[HSE06 hybrid DFT] missing oxygen atom near the interface of o-Hf₀.₅Zr₀.₅O₂(100) on a-Al₂O₃, d = 2.1 Å from interface 1 into the orthorhombic Hf₀.₅Zr₀.₅O₂ layer, nearest neighbours 2 Hf, 1 Zr (remark: one site in one model; this method missed its lab check): (+2/+1) charge transition level above the VBM of orthorhombic Hf₀.₅Zr₀.₅O₂ = 4.11 eV, (+2/+1) charge transition level relative to the o-Hf₀.₅Zr₀.₅O₂ CBM, measured downward = 1.46 eV, E(+2/+1) − EV, with EV of amorphous Al₂O₃ = 3.82 eV, (+2/+1) charge transition level below the CBM of amorphous Al₂O₃ = 1.62 eV, (+1/0) charge transition level above the VBM of orthorhombic Hf₀.₅Zr₀.₅O₂ = 4.44 eV, (+1/0) charge transition level relative to the o-Hf₀.₅Zr₀.₅O₂ CBM, measured downward = 1.13 eV
[TASK] O vacancy with added S near the interface of orthorhombic Hf₀.₅Zr₀.₅O₂(100) on amorphous SiO₂, in orthorhombic Hf₀.₅Zr₀.₅O₂, 0.3 Å from interface 1 (remark: one site in one model; a metastable level in HSE06; the same calculation in HSE06 missed its lab check): (+2/+1) charge transition level above the VBM of orthorhombic Hf₀.₅Zr₀.₅O₂ = 2.37 eV, (+1/0) charge transition level above the VBM of orthorhombic Hf₀.₅Zr₀.₅O₂ = 1.64 eV